Experiment gives bulk LiInS2 (Pna21) a band gap of 3.57 eV (298 K). According to MVS, the (100) facet of orthorhombic lithium indium sulfide (13.8 Å film) has a computed smallest direct gap of 2.658 eV. According to r²SCAN+D3(BJ), LiLuS2 in I41/amd has a computed smallest direct gap of 2.296 eV. According to LAK, K₂LaO₆At in Fm3̄m, cubic has a computed smallest direct gap of 1.698 eV. At the HSE06 level, the (100) facet of ordered Mg₀.₂Cd₀.₈O in I4̄, tetragonal (11.8 Å film) shows a computed smallest direct gap of 0.950 eV.